Calculated properties

compound, case, method, remark, infrared band strength per cell for out-of-plane polarisation [km/mol]
"SiO₂(101) (α-cristobalite, 4.9 single silanols/nm²)", "band of the bend of CH bonded to two C and Ru (the 2nd highest in wavenumber of 5 such; one mode per cell) at the reacting site before the step O-Ru(C5H5)* + H2O + H2O → O-Ru(OH)* + CpH + H2O (earlier: RuCp2 binds at O-H and loses Cp as CpH), cell area 1.6 nm²", DFT-PBEsol, not checked against measurements, 0.0